DFT results

Formula; System; Functional; Remark; Result
AlN (0001) face with adsorbed fluorine (F/top-layer Al atomic ratio = 0.75); "N atom (bonded to 2 C and Hf, and to Al of the surface; one of 2 alike) of intact adsorbed Hf(NMe2)4, areal coverage of 1.00 per square nanometer"; r2SCAN on r2SCAN+rVV10 geometries; "the slab has an unscreened polarization field; partly dissociated, with a bond stretched by over 18%; a bond of the surface opens"; "Bader atomic charge q(N) in the electronic ground state -1.42 e; net Bader charge of the core-ionized nitrogen atom, core-hole charge included -1.27 e; change in adsorbate Bader electron population from the ground state to the core-hole state (overestimates electron transfer) 0.16; range of initial-state N 1s core-level shifts among like atoms (max − min) 0.09 eV"
monoclinic HfO2(-111) after fluorination to a coverage of 18.3 F/nm²; one impact of a neutral 25 eV Xe atom, along the normal, straight-in line passing 1.14 Å from F (z = +1.0 Å) and 1.30 Å from Hf (z = −0.5 Å), z from the top, slab at 0 K; r2SCAN molecular dynamics; "not checked against measurements; one trajectory, not a mean"; "final polar angle of the scattered Xe atom relative to the surface normal 17 degrees; Xe scattering angle on reflection (0 = undeflected) 163 degrees"
N vacancy near the interface of SiO2 on the polar faces of GaN; 0.7 Å into the GaN from interface 2, the N face, (000-1), of GaN against SiO2, total charge +1, reaction: among the atoms of the N vacancy + H2, a step that breaks Ga-H and Si-H and forms Ga-H and Si-H; HSE06; "one path at one site in one model; a more direct path may be much lower; the products have a lower arrangement; not checked against measurements"; activation energy for the reverse reaction, Ea,r 0.48 eV
a-Al2SiO5; reaction Si-O + HCl → Si-Cl + H-O of one molecule with one Si-O bond, one 1.61 Å bond taken as typical, in a 144° Si–O–Si linkage with 4 O on the attacked Si and 2 Si on the leaving-group O, once the product has formed; r2SCAN+rVV10; "a learned potential made the glass; other bonds change too"; "net atomic charge on the attacked Si (Bader) 3.14 e; Bader charge on the leaving O atom -1.53 e; q_Bader(Cl of the molecule) -0.74 e; Bader charge of the transferred hydrogen 0.67 e"